At the LAK on r2SCAN geometries level, an O atom (bonded to 1 In and 3 Zn; 3.32 Å from the defect) at an O vacancy (charge +2; the missing O was bonded to 4 Zn; nearest metals Zn at 2.2 Å, Zn at 2.3 Å, Zn at 2.5 Å, Zn at 2.6 Å and Zn at 2.7 Å) in amorphous In-Ga-Zn-O (In:Ga:Zn = 1:3:6) (remark: such values missed their lab check; a learned potential made the glass) shows an oxygen-17 quadrupolar coupling C_Q of 2.17 MHz.

According to r2SCAN meta-GGA, an O atom (bonded to 2 In and 2 Zn; 2.47 Å from the defect) at interstitial H (charge -1; as H on metal; nearest metals Ga at 1.6 Å, Zn at 2.3 Å, Zn at 2.5 Å, In at 3.1 Å and Ga at 3.1 Å) in a-InGaZnO₄ (cooling rate 270 K/ps) (remark: such values missed their lab check; a learned potential made the glass; usually not the lowest form at this charge) has an oxygen-17 quadrupolar coupling C_Q of -1.98 MHz and a quadrupolar asymmetry parameter η_Q of 0.17.

According to HSE06 on r2SCAN geometries, an O atom (bonded to 4 In at 2.06 to 2.60 Å) in amorphous form of In₂O₃ (pristine, quenched model 4) (remark: such values missed their lab check; a learned potential made the glass) has an oxygen-17 quadrupolar coupling C_Q of -1.94 MHz.

At the HSE06 on r2SCAN geometries level, an O atom (bonded to 1 In and 3 Zn; 3.50 Å from the defect) at an O vacancy holding one H (charge -1; as H on metal; the missing O was bonded to 1 In, 1 Ga and 2 Zn; nearest metals Zn at 2.0 Å, Ga at 2.0 Å, In at 2.1 Å, Zn at 2.3 Å and Zn at 3.4 Å) in amorphous In-Ga-Zn oxide (In:Ga:Zn = 1:1:2) (remark: such values missed their lab check; a learned potential made the glass; it may ionize in a larger cell; metals trap two of the electrons, and in HSE06 such forms are almost never as stable as charge +1) shows an oxygen-17 quadrupolar coupling C_Q of 1.55 MHz.

According to HSE06 on r2SCAN geometries, an O atom (bonded to 2 Ga and 2 Zn; 3.70 Å from the defect) at interstitial H (charge -1; as a hydroxyl; nearest metals Ga at 2.4 Å, Ga at 2.4 Å, Ga at 2.5 Å, In at 2.7 Å and In at 2.9 Å) in amorphous In-Ga-Zn-O (In:Ga:Zn = 1:4:1) (remark: such values missed their lab check; a learned potential made the glass; metals trap two of the electrons, and in HSE06 such forms are almost never as stable as charge +1; includes a lasting rearrangement of the glass) has an oxygen-17 quadrupolar coupling C_Q of -2.47 MHz.

At the LAK on r2SCAN geometries level, an O atom (bonded to 1 In and 3 Zn at 1.90 to 2.17 Å) in amorphous oxide of In and Zn in the atomic ratio 1:3 (pristine, quenched model 4) (remark: such values missed their lab check; a learned potential made the glass) shows an oxygen-17 quadrupolar coupling C_Q of -1.36 MHz.

At the r2SCAN meta-GGA level, an O atom (bonded to 2 In, 1 Ga and 1 Zn at 1.87 to 2.59 Å) in amorphous In-Ga-Zn oxide (In:Ga:Zn = 2:1:1) (defect-free, quenched sample 7) (remark: such values missed their lab check; a learned potential made the glass) shows an oxygen-17 quadrupolar coupling C_Q of -2.84 MHz and a quadrupolar asymmetry parameter η_Q of 0.11.

At the HSE06 on r2SCAN geometries level, an O atom (bonded to 2 In and 1 Ga; 2.63 Å from the defect) at an O vacancy (charge 0; the missing O was bonded to 1 In, 1 Ga and 1 Zn; nearest metals Ga at 1.5 Å, Zn at 1.6 Å, In at 2.1 Å, In at 3.2 Å and In at 3.4 Å) in amorphous In-Ga-Zn-O (In:Ga:Zn = 4:2:3) (remark: such values missed their lab check; a learned potential made the glass) shows an oxygen-17 quadrupolar coupling C_Q of 5.83 MHz.

At the LAK on r2SCAN geometries level, an O atom (bonded to 2 In and 1 Zn; 3.68 Å from the defect) at interstitial H (charge +1; as a hydroxyl; nearest metals Zn at 2.4 Å, Zn at 2.5 Å, In at 2.6 Å, In at 2.7 Å and In at 2.9 Å) in amorphous oxide of In and Zn in the atomic ratio 2:1 (remark: such values missed their lab check; a learned potential made the glass) shows an oxygen-17 quadrupolar coupling C_Q of 4.32 MHz.

According to HSE06 on r2SCAN geometries, an O atom (bonded to 2 In and 2 Zn; 3.21 Å from the defect) at interstitial H (charge +1; as a hydroxyl; nearest metals Zn at 2.5 Å, In at 2.6 Å, Ga at 2.7 Å, In at 2.8 Å and Zn at 2.9 Å) in amorphous In-Ga-Zn oxide (In:Ga:Zn = 1:1:4) (remark: such values missed their lab check; a learned potential made the glass) has an oxygen-17 quadrupolar coupling C_Q of -1.82 MHz.

According to r2SCAN meta-GGA, an O atom (bonded to 2 Ga and 1 Zn; 3.54 Å from the defect) at interstitial H (charge +1; as a hydroxyl; nearest metals Ga at 2.5 Å, Zn at 2.6 Å, Zn at 2.6 Å, Zn at 2.7 Å and Zn at 2.7 Å) in amorphous In-Ga-Zn-O (In:Ga:Zn = 1:3:2) (remark: such values missed their lab check; a learned potential made the glass) has an oxygen-17 quadrupolar coupling C_Q of 5.01 MHz and a quadrupolar asymmetry parameter η_Q of 0.47.

According to HSE06 on r2SCAN geometries, an O atom (bonded to 1 In and 2 Ga; 2.93 Å from the defect) at an O vacancy holding one H (charge +1; as H on metal; the missing O was bonded to 1 In and 2 Ga; nearest metals Ga at 2.1 Å, Ga at 2.5 Å, In at 3.1 Å, Ga at 3.2 Å and Ga at 3.6 Å) in amorphous oxide of In and Ga in the atomic ratio 2:1 (remark: such values missed their lab check; a learned potential made the glass) has an oxygen-17 quadrupolar coupling C_Q of 7.10 MHz.

At the r2SCAN meta-GGA level, an O atom (bonded to 1 Ga and 3 Zn; 3.42 Å from the defect) at an O vacancy holding one H (charge -1; as H on metal; the missing O was bonded to 4 Zn; nearest metals Zn at 1.4 Å, Zn at 1.6 Å, Zn at 1.8 Å, Zn at 2.2 Å and Zn at 3.6 Å) in amorphous oxide of Ga and Zn in the atomic ratio 1:5 (remark: such values missed their lab check; a learned potential made the glass; metals trap two of the electrons, and in HSE06 such forms are almost never as stable as charge +1) shows an oxygen-17 quadrupolar coupling C_Q of -2.69 MHz and a quadrupolar asymmetry parameter η_Q of 0.66.

At the LAK on r2SCAN geometries level, an O atom (bonded to 3 Ga; 3.38 Å from the defect) at an O vacancy holding one H (charge +1; as H on metal; the missing O was bonded to 1 In and 3 Ga; nearest metals Ga at 2.1 Å, Ga at 2.1 Å, In at 2.2 Å, Ga at 2.4 Å and Ga at 3.2 Å) in amorphous oxide of In and Ga in the atomic ratio 1:2 (remark: such values missed their lab check; a learned potential made the glass) shows an oxygen-17 quadrupolar coupling C_Q of 3.62 MHz.

According to HSE06 on r2SCAN geometries, an O atom (bonded to 3 Ga; 3.18 Å from the defect) at an O vacancy (charge 0; the missing O was bonded to 3 Ga; nearest metals Ga at 1.7 Å, Ga at 1.9 Å, Ga at 3.1 Å, Ga at 3.2 Å and Ga at 3.7 Å) in amorphous form of Ga₂O₃ (remark: such values missed their lab check; a learned potential made the glass; includes a lasting rearrangement of the glass) has an oxygen-17 quadrupolar coupling C_Q of 5.51 MHz.

According to r2SCAN meta-GGA, an O atom (bonded to 1 In, 1 Ga and 2 Zn; 3.09 Å from the defect) at interstitial H (charge +1; as a hydroxyl; nearest metals Zn at 2.3 Å, In at 2.6 Å, Ga at 2.7 Å, In at 2.7 Å and In at 2.9 Å) in amorphous In-Ga-Zn oxide (In:Ga:Zn = 4:1:1) (remark: such values missed their lab check; a learned potential made the glass; includes a lasting rearrangement of the glass) has an oxygen-17 quadrupolar coupling C_Q of -2.52 MHz and a quadrupolar asymmetry parameter η_Q of 0.51.

At the HSE06 on r2SCAN geometries level, an O atom (bonded to 1 In, 1 Ga and 1 Zn at 1.86 to 2.14 Å) in amorphous In-Ga-Zn-O (In:Ga:Zn = 3:1:1) (pristine, quenched model 1) (remark: such values missed their lab check; a learned potential made the glass) shows an oxygen-17 quadrupolar coupling C_Q of 3.39 MHz.

According to r2SCAN meta-GGA, an O atom (bonded to 2 In and 2 Zn; 2.43 Å from the defect) at interstitial H (charge -1; as H on metal; nearest metals Zn at 1.8 Å, In at 1.9 Å, In at 2.8 Å, Zn at 3.1 Å and Ga at 3.3 Å) in amorphous In-Ga-Zn-O (In:Ga:Zn = 3:1:2) (remark: such values missed their lab check; a learned potential made the glass; usually not the lowest form at this charge) has an oxygen-17 quadrupolar coupling C_Q of -2.82 MHz and a quadrupolar asymmetry parameter η_Q of 0.32.

According to r2SCAN with semicore states, an O atom (bonded to 3 Zn at 1.87 to 1.89 Å) in amorphous oxide of Ga and Zn in the atomic ratio 1:1 (pristine, quenched model 1) (remark: such values missed their lab check; a learned potential made the glass) has an oxygen-17 quadrupolar coupling C_Q of 4.14 MHz.

According to LAK on r2SCAN geometries, an O atom (bonded to 4 In; 3.48 Å from the defect) at an O vacancy (charge +2; the missing O was bonded to 2 In and 2 Ga; nearest metals In at 2.2 Å, Ga at 2.4 Å, In at 2.5 Å, Ga at 2.6 Å and Ga at 3.4 Å) in amorphous In-Ga oxide (In:Ga = 3:1) (remark: such values missed their lab check; a learned potential made the glass; includes a lasting rearrangement of the glass) has an oxygen-17 quadrupolar coupling C_Q of -1.77 MHz.

According to r2SCAN with semicore states, an O atom (bonded to 2 In, 1 Ga and 1 Zn at 1.93 to 2.18 Å) in amorphous In-Ga-Zn oxide (In:Ga:Zn = 5:1:3) (defect-free, quenched sample 2) (remark: such values missed their lab check; a learned potential made the glass) has an oxygen-17 quadrupolar coupling C_Q of -2.69 MHz.